With harmonic transition-state theory on optB88-vdW//rev-vdW-DF2, we obtain for the reaction NH2NH* → NH2N* + H* on Ru(10-11) (remark: the same calculation in rev-vdW-DF2 missed its lab check on barriers) a log10 of the forward rate constant in s⁻¹ (200 °C) of 2.1, a log10 of the forward rate constant in s⁻¹ (300 °C) of 4.2, a log10 of the forward rate constant in s⁻¹ (400 °C) of 5.8 and a log10 of the backward rate constant in s⁻¹ (300 °C, per site at unit coverages) of 1.0.